Calculated properties

HSE06 predicts that cubic MnFe2Al [#216] (remark: not the ground state) has a theoretical E_gap of 0.0 eV.
PBEsol predicts that monoclinic Ca2PtRhSi2 [#11] (+1.5% (001) biaxial strain) has an electronic DOS in a window of about ±0.4 eV centered on the Fermi energy of 0.528 states/eV per atom, a strain energy per atom of 3.072 meV atom⁻¹ and an average in-plane stress (tensile positive) of 1.758 GPa.
HSE06 predicts that tetragonal CaCuAsF [#129] (uniaxial [100] strain of -1%) has a volume per atom of 17 Å3/atom.
PBEsol gives tetragonal WTi8 [#139] an enthalpy of formation of 0.1 eV per atom.
r²SCAN gives monoclinic Sn4Zn2S3Se3 [#12] (under 4.5 GPa pressure) an a of 20.59 Å, a length of lattice vector b of 3.919 Å, a c of 6.815 Å, a density ρ of 6.008 g/cc, an average distance from each atom to its closest neighbor of 2.718 Å and a min. S–1NN distance of 2.526 Å.
PBEsol gives YAlGeO5 [Pbam] (+1.5% biaxial strain in the (010) plane) a strain energy per atom of 4.840 meV atom⁻¹ and an average in-plane stress (tensile positive) of 4.850 GPa.
PET-MAD-S 1.6 (machine-learned potential) gives Si4CSn3 [Pmm2] (+1% biaxial strain in the (001) plane) a volume per atom of 22 Å3/atom.
MS2 predicts that CsCl-type YAs [Pm-3m] has an electronic DOS in a window of about ±0.2 eV centered on the Fermi energy of 0.477 states/eV per atom and a mean Fermi velocity ⟨vF⟩ of 3.811 10⁵ m/s.